{"formula": "rhombohedral cadmium zinc sulfide Cd3ZnS4(11-20) surface", "sg": "R3m", "case": "4.0 Å thick film", "xc": "r2SCAN", "calculated energy gap [eV]": 2.62}
{"formula": "monoclinic hafnium nickel silicide Hf3Ni2Si4(010) surface", "sg": "C2/m", "case": "7.8 Å thick film", "xc": "HSE06", "calculated energy gap [eV]": 0.00}
{"formula": "tetragonal strontium manganese iridium phosphide SrMnIrP2", "sg": "I-4m2", "xc": "PBEsol+DMFT", "calculated energy gap [eV]": 0.00}
{"formula": "rhombohedral Mg2Pb3S3Se2", "sg": "R3m", "xc": "HSE06", "calculated energy gap [eV]": 1.05}
{"formula": "MgS2", "sg": "Pa-3", "xc": "HSE06", "calculated energy gap [eV]": 3.61}
{"formula": "In2HfCl2Br4", "sg": "C2/m", "case": "(001) surface, 17.9 Å film", "xc": "HISS+SOC", "calculated energy gap [eV]": 4.07}
{"formula": "hexagonal intermetallic SrTiSn3(11-20) surface", "sg": "P63/mmc", "case": "3.5 Å thick film", "xc": "HSE06", "calculated energy gap [eV]": 0.00}
{"formula": "NaFeH3", "sg": "P63/mmc", "case": "(11-20) surface, 5.0 Å film", "xc": "r2SCAN", "calculated energy gap [eV]": 0.00}